* TiSnSi2O8 (Pmmm): PBE me* 0.83 m_0
* WMoTe4 (P-3m1), +1% biaxial strain in the (0001) plane: rev-vdW-DF2 me* 0.51 m_0
* YInGa4Al2N8 (Pm), -2.4% uniaxial strain along [100]: PBEsol me* 0.20 m_0
* hexagonal YAlO3 (P63/mmc): PBEsol me* 0.40 m_0
* tetragonal perovskite lead titanate, -0.8% equibiaxial strain in (110): PBE+U (remark: doubtful) me* 1.04 m_0
* ordered Al0.75Ga0.25P (P-43m), -1.6% equibiaxial strain in (111): PBE me* 0.42 m_0
* Sc4HfZrO10 (Amm2), -0.5% biaxial strain in the (001) plane: PBEsol (remark: doubtful: the differences between the cells may be largely numerical noise or rounding) me* 2.27 m_0
* quartz-type gallium arsenate, -1% equibiaxial strain in (0001): PBE me* 0.44 m_0
* Hf3Si3N8 (P-6): PBE me* 0.42 m_0
* 2H-WSe2 (P63/mmc), -1% biaxial strain in the (0001) plane: LDA me* 0.41 m_0
* WPbO4 (Pnna): LDA me* 1.94 m_0
* KLi2AuO2 (Ama2): vdW-DF-C09 me* 1.14 m_0
* ordered In0.5Al0.5As0.5P0.5 (Pmm2), -2% equibiaxial strain in (001): PBEsol me* 0.30 m_0
* Cs3Bi (Fm-3m), at 2 GPa: PBE me* 0.15 m_0
* scandium tantalate (I-4m2), ε_[100] = -1.5%, uniaxial: GLLB-SC me* 0.66 m_0
* tin dioxide (C2/c): PBE me* 0.28 m_0; vs measured: SnO2 (P42/mnm): electron mass = 0.3 m_e (density-of-states)